crystal  symmetry  theory  remark  ω_max(Γ) [cm⁻¹]
CaMg5P4  P-3m1  BEEF-vdW  without LO-TO splitting  346
Hf4CuGa  P4/mcc, #124  DFT (PBEsol)  without LO-TO splitting  257